{"formula": "(100) half-Heusler HfRhSb surface", "sg": "F-43m", "xc": "DFT-r2SCAN", "E_surf [J/m^2]": 1.84}
{"formula": "WSeS", "sg": "P321", "xc": "optB86b-vdW", "energy barrier for interlayer sliding [meV/Å^2]": 0.11, "sliding barrier ΔE_slide (larger value if there are two inequivalent gaps) [meV/Å^2]": 0.16}